Calculated properties

compound  symmetry  theory  B_0 [GPa]
monoclinic Na₅P₃O₁₀ (sodium tripolyphosphate)  C2/c  r2SCAN  49